We ran r2SCAN+rVV10 on a surface Ni atom (bonded to 6 Al and 4 Ni, and to P of the adsorbate; 0.1 Å above the adsorbate-free surface's top heavy atom) beside intact adsorbed PCl3 on clean NiAl(110) (areal coverage of 1.08 per square nanometer) (remark: at best metastable, as a reacted form is lower) and found that its shortest bond length Ni-Al is 2.52 Å, its longest bond length Ni-Al is 2.55 Å, its shortest bond length Ni-Ni is 2.91 Å, its longest bond length Ni-Ni is 2.94 Å and its bond length Ni-P (to the adsorbate) is 2.10 Å.